DFT results

BEEF-vdW on rev-vdW-DF2 geometries predicts that an ordered monolayer of the thiol C8H18S (R-SH → RS* + H*, R = octyl, H* on a surface anion) on pristine anatase TiO2(101) (3.45 molecules per nm², 2 per cell) (remark: not checked against measurements; protons moved, so the layer isn't quite the equation's product) has a SAM formation energy per molecule vs the unfunctionalized surface and gas-phase precursor (negative if exothermic) of -1.01 eV.

BEEF-vdW on rev-vdW-DF2 geometries gives an ordered monolayer of the sulfonic acid C18H38O3S (R-SO3H → RSO3* + ½ H2, R = octadecyl) on clean copper (111) surface (5.21 molecules per nm², 2 per cell) (remark: not checked against measurements) a SAM formation energy per molecule vs the unfunctionalized surface and gas-phase precursor (negative if exothermic) of -1.47 eV and a work function of the bare surface of 4.99 eV.

r2SCAN+rVV10 on rev-vdW-DF2 geometries predicts that an ordered monolayer of the alkyne C20H38 (R-C≡CH → RCC* + ½ H2, R = octadecyl) on bare Mo(110) (4.77 molecules per nm², 1 per cell) (remark: not checked against measurements) has a SAM formation energy per molecule vs the unfunctionalized surface and gas-phase precursor (negative if exothermic) of -5.10 eV and a work function of the bare surface of 4.76 eV.

optB88-vdW on rev-vdW-DF2 geometries gives an ordered monolayer of the aminosilane C15H35NSi (O-H* + R-SiMe2(NMe2) → O-SiMe2R* + HNMe2, R = undecyl) on α-Al2O3(0001) hydroxylated to 15.3 bridge-bonded OH per nm² (2.04 molecules per nm², 2 per cell) (remark: not checked against measurements) a SAM formation energy per molecule vs the unfunctionalized surface and gas-phase precursor (negative if exothermic) of -1.39 eV.

r2SCAN+rVV10 on rev-vdW-DF2 geometries gives an ordered monolayer of the silanetriol C8H20O3Si (O-H* + R-Si(OH)3 → O-Si(OH)2R* + H2O, R = octyl) on α-cristobalite SiO2(101) surface with 4.9 single silanol groups per nm² (4.9 molecules per nm², 2 per cell) (remark: not checked against measurements; the silanes aren't cross-linked) a SAM formation energy per molecule vs the unfunctionalized surface and gas-phase precursor (negative if exothermic) of -1.29 eV.

r2SCAN+rVV10 on rev-vdW-DF2 geometries gives an ordered monolayer of the carboxylic acid C9H18O2 (R-COOH → RCOO* + H*, R = octyl, H* on a surface anion) on bare (001)-oriented monoclinic HfO2 surface (3.79 molecules per nm², 1 per cell) (remark: not checked against measurements; includes a rearrangement of the surface) a SAM formation energy per molecule vs the unfunctionalized surface and gas-phase precursor (negative if exothermic) of -3.28 eV.